r2SCAN0 run on rhombohedral LaAlO3 [No. 167] finished: calculated E_g^dir = 6.47 eV, density ρ = 6.62 g/cc, energy relative to competing phases = -79 meV per atom; vs experimental value: band gap 5.6 eV (perovskite), density 6.51 g/cm³ (rhombohedral perovskite)
r2SCAN meta-GGA run on CaHf3N4 [Cmmm] finished: Fermi velocity (RMS average) = 9.22 10⁵ m/s, Drude plasma frequency for E ∥ a = 6.26 eV, ω_p,b = 5.92 eV, unscreened plasma frequency along c = 5.98 eV